Simulation summary

Experiment gives unstrained WO3 (P21/c) a smallest direct gap of 3.5 eV (direct optical gap, photoelectrochemical).
Q: What does AM05 give for α-tungstic oxide (P4/nmm) (+4.5% shear deformation between [001] and [110])?
A: The calculated smallest direct gap is 0.555 eV.

Task: estimate the HSEsol result for Mg5ZnS2Te4 (P3m1).
Answer: lowest optical phonon at the zone centre (negative if imaginary) 23.66 cm⁻¹

Task: estimate the LDA+SOC result for Cs2MgPbS4 (I-42m).
Answer: energy of formation -0.99 eV/atom

Task: estimate the r2SCAN result for Ag2ZnSn (Cmmm) (remark: without LO-TO splitting).
Answer: top optical phonon 157 cm-1

Q: What does r2SCAN give for FeGa2Al6 (P-62m)?
A: The lowest optical phonon at the zone centre (negative if imaginary) is 93.01 cm⁻¹.

Task: estimate the PBEsol+D3(BJ) result for SrCaMgS3 (C2/c).
Answer: hole mass (harmonic mean over directions) 0.490 m_e

Task: estimate the GW (G₀W₀@r2SCAN) result for LiCaN (P42/mmc).
Answer: calculated band gap 2.10 eV

Q: What does PET-OMAD-S (machine-learned potential) give for ordered Cs0.5Rb0.5Al0.5Ga0.5S2 (C2)?
A: The volume is 29.0 Å³/atom.

Task: estimate the BEEF-vdW result for LaYTl2S4 (P2/m).
Answer: volume 28.7 Å³/atom

Task: estimate the PBEsol result for LiGeP (R3m) (remark: doubtful: the gap is so narrow that the bands may be inverted).
Answer: mean electron mass 0.29 m_e

Q: What does SCAN give for SrCuGaN (P4/nmm) (remark: doubtful)?
A: The density of states within about 0.2 eV of the Fermi level is 0.281 states/eV per atom.

Task: estimate the PET-MAD-S 1.6 (machine-learned potential) result for CuPtSb (F-43m).
Answer: longitudinal speed of sound in a polycrystal 3.424 km/s, transverse speed of sound in a polycrystal 0.930 km/s and elastic Debye temperature 119.0 K

Task: estimate the optB88-vdW result for corundum vanadium trioxide (R-3c) (ε_biax = +2% in the (11-20) plane).
Answer: net moment 0.44 μB/atom

Task: estimate the SCAN+rVV10 result for CoSn2 (cobalt distannide) (Fm-3m) (ε_biax = +1% in the (001) plane).
Answer: density of states within about 0.2 eV of the Fermi level 0.555 states/eV per atom, mean Fermi velocity 5.873 10⁵ m/s, energy relative to the unstrained cell 3.337 meV/atom and mean in-plane stress, positive in tension 1.972 GPa

Task: estimate the PET-OMat-S (machine-learned potential) result for La2RuGe (Amm2).
Answer: lowest optical phonon at the zone centre (negative if imaginary) 70.11 cm⁻¹

Q: What does PET-OMat-S (machine-learned potential) give for ZrNbSn2Sb2 (P4mm) (remark: without LO-TO splitting)?
A: The top optical phonon is 208 cm-1.